Computed values

CsCu<sub>3</sub>S<sub>4</sub> (P6/mmm)
functional: r²SCAN+rVV10
calculated band gap E<sub>g</sub>: 0.00 eV